Simulation summary

PtPdIr2O8 [Immm, no. 71] / vdW-DF (remark: doubtful: the cell and its end members may not have kept one structure) / energy of mixing from IrPdO4 and IrPtO4 in the Cmmm structure: -2.250 meV/atom